Simulation summary

crystal & space group & theory & result \\
\hline
AlHf$_{2}$InNi$_{2}$Pd$_{2}$ & P$\bar{4}$m2 & r²SCAN & absolute value of the nuclear quadrupole coupling constant of palladium 22.2 MHz; highest ν$_{NQR}$(Pd) 6.62 MHz; V$_{zz}$ at the In nucleus 0.00 ×10²¹ V/m²; V$_{zz}$ at the Al nucleus 0.23 ×10²¹ V/m²; EFG asymmetry parameter η at the Al site 0.00; absolute value of the nuclear quadrupole coupling constant of aluminum 0.832 MHz \\
Ba3GdLuS6 & R-3c & r2SCAN+rVV10 & absolute value of the nuclear quadrupole coupling constant of gadolinium 551 MHz; highest ν$_{NQR}$(Gd) 275 MHz; V$_{zz}$ at the Lu nucleus -5.94 ×10²¹ V/m²; EFG asymmetry parameter η at the Lu site 0.00; absolute value of the nuclear quadrupole coupling constant of lutetium 501 MHz; highest ν$_{NQR}$(Lu) 107 MHz \\
Au$_{2}$Cs$_{3}$KO & Immm & r²SCAN & absolute value of the nuclear quadrupole coupling constant of oxygen 1.34 MHz; highest ν$_{NQR}$(O) 0.380 MHz \\
Cl$_{4}$CsCuK & P2$_{1}$/m & r2SCAN+U+rVV10 & absolute value of the nuclear quadrupole coupling constant of potassium 2.06 MHz; highest ν$_{NQR}$(K) 1.03 MHz; V$_{zz}$ at the Cu nucleus -18.1 ×10²¹ V/m²; EFG asymmetry parameter η at the Cu site 0.14; absolute value of the nuclear quadrupole coupling constant of copper 96.2 MHz; highest ν$_{NQR}$(Cu) 48.3 MHz \\